Simulation summary

| formula | space group | case | method | remark | result |
|---|---|---|---|---|---|
| palladium selenide Pd5Se4 | P21/c, No. 14 | substitutional P on the Se site (site 1 of 2), 1 in 16 | DFT-r2SCAN | - | electronic density of states near the Fermi level (within about 0.4 eV) 0.434 states/eV per atom |
| niobium tin sulfide NbSn2S6 | - | substitutional Sb on the Sn site in a sheet, 1 in 8 | HSEsol+SOC | - | electronic density of states near the Fermi level (within about 0.4 eV) 0.162 states/eV per atom |
| scandium monotelluride | P63/mmc, No. 194 | substitutional Bi on the Sc site, 1 in 16 | OFR2 | - | electronic density of states near the Fermi level (within about 0.4 eV) 0.717 states/eV per atom |
| Sr2Pd3P3 | Immm | Ca substituting for Sr (next to 6 P and 8 Pd), 25% Ca | DFT-HSE06 | - | electronic density of states near the Fermi level (within about 0.4 eV) 0.228 states/eV per atom |
| Nb2VPd9 intermetallic | P4/mmm, No. 123 | substitutional Ti on the Nb site, 1 in 4 | DFT-PBEsol | - | electronic density of states near the Fermi level (within about 0.4 eV) 0.863 states/eV per atom; spin polarisation of the electronic states near the Fermi level 51.39 %; net magnetic moment of the simulation cell (spin only) 5.381 μB; maximum atom-resolved spin moment 2.053 μB |
| Ca2Ag4ZnGa3 intermetallic | C222, No. 21 | substitutional Ge on the Ga site (4-fold site), 1 in 9 | BEEF-vdW | - | electronic density of states near the Fermi level (within about 0.4 eV) 0.468 states/eV per atom |
| Ca3PtGa3Sn2 intermetallic | P31m, No. 157 | - | HISS | - | electronic density of states near the Fermi level (within about 0.4 eV) 0.263 states/eV per atom |
| RhPdGa intermetallic | I4mm, No. 107 | neutral antisite Rh on the Ga sublattice, 27-atom cell | DFT-r2SCAN | - | electronic density of states near the Fermi level (within about 0.4 eV) 0.738 states/eV per atom |
| titanium aluminum carbide 312 | P63/mmc, No. 194 | - | HISS | - | electronic density of states near the Fermi level (within about 0.4 eV) 0.224 states/eV per atom |
| barium gallium antimonide Ba5Ga2Sb | Fmmm, No. 69 | neutral missing Sb atom, 32-atom cell | DFT-HSE06 | - | electronic density of states near the Fermi level (within about 0.4 eV) 0.785 states/eV per atom |
| zirconium tantalum aluminum carbide Zr3Ta2AlC2 | P3m1, No. 156 | neutral missing Zr atom (site 3 of 3), 32-atom cell | DFT-PBEsol | - | electronic density of states near the Fermi level (within about 0.4 eV) 0.615 states/eV per atom |
| zirconium copper nitride Zr4CuN2 | P21/m, No. 11 | neutral missing Zr atom (4-fold site), 28-atom cell | DFT-HSE06 | - | electronic density of states near the Fermi level (within about 0.4 eV) 0.416 states/eV per atom |
| MgY2Cu2 intermetallic | P4/mbm, No. 127 | - | HISS | - | electronic density of states near the Fermi level (within about 0.4 eV) 0.720 states/eV per atom |
| hafnium iridium aluminum silicide Hf3IrAl3Si2 | P31m, No. 157 | substitutional Ge on the Si site, 1 in 6 | r2SCAN+rVV10+SOC | - | electronic density of states near the Fermi level (within about 0.4 eV) 0.514 states/eV per atom |
| Mg14NbBi intermetallic | P-6m2, No. 187 | - | DFT-PBEsol | - | electronic density of states near the Fermi level (within about 0.4 eV) 0.504 states/eV per atom |
| yttrium palladium antimonide YPd2Sb | P63/mmc, No. 194 | - | vdW-DF-cx | - | electronic density of states near the Fermi level (within about 0.4 eV) 0.569 states/eV per atom |
| B6Ge2Ir6Sn | Fmmm, No. 69 | - | DFT-PBEsol | - | electronic density of states near the Fermi level (within about 0.4 eV) 0.356 states/eV per atom; mixing energy relative to Ir2GeB2 and Ir2SnB2 in the I4/mmm structure 10.76 meV per atom |
| Cu10Hg4AlGa intermetallic | Cmmm, No. 65 | - | mBEEF | - | electronic density of states near the Fermi level (within about 0.4 eV) 0.234 states/eV per atom |
| Ti3Ir2Si3 | Cmcm | neutral Si vacancy (next to 2 Ir and 7 Ti), 48-atom cell | DFT-r2SCAN | - | electronic density of states near the Fermi level (within about 0.4 eV) 0.607 states/eV per atom |
| CuAl7 intermetallic | P4/mmm, No. 123 | neutral antisite Cu on the Al sublattice (site 3 of 4), 32-atom cell | HISS | - | electronic density of states near the Fermi level (within about 0.4 eV) 0.308 states/eV per atom |
| hexagonal pentatitanium trisilicide | - | substitutional Na on the Ti site (15-fold site), 1 in 20 | r2SCAN+SOC | - | electronic density of states near the Fermi level (within about 0.4 eV) 0.631 states/eV per atom |
| tantalum chromium nitride Ta3Cr5N4 | P4mm, No. 99 | substitutional Mo on the Cr site (site 5 of 5), 20% Mo | r2SCAN+SOC | doubtful | electronic density of states near the Fermi level (within about 0.4 eV) 0.379 states/eV per atom; net magnetic moment of the simulation cell (spin only) 4.733 μB; maximum atom-resolved spin moment 3.159 μB; magnitude of the largest atomic orbital magnetic moment 0.028 μB |
| Zr3RuFe2 intermetallic | P4/mmm, No. 123 | neutral missing Ru atom, 24-atom cell | HISS | - | electronic density of states near the Fermi level (within about 0.4 eV) 0.402 states/eV per atom; spin polarisation of the electronic states near the Fermi level -6.42 %; net magnetic moment of the simulation cell (spin only) 3.791 μB; maximum atom-resolved spin moment 1.866 μB |
| strontium rhodium silver antimonide Sr2Rh3AgSb4 | P-4m2, No. 115 | neutral missing Rh atom (4-fold site), 30-atom cell | DFT-HSE06 | - | electronic density of states near the Fermi level (within about 0.4 eV) 0.401 states/eV per atom |